First-principles data

| Formula | Symmetry | Case | Functional | Result |
|---|---|---|---|---|
| SrZnGa2Sn | Imm2 | - | r2SCAN+rVV10 | average DOS within approximately ±0.4 eV of the Fermi level 0.210 states/eV per atom |
| Zn8S4Se3Te | P3m1 | Sb substituting for S (site 3 of 4), 1 in 12 | DFT (PBEsol) | substitution energy 2.8 eV |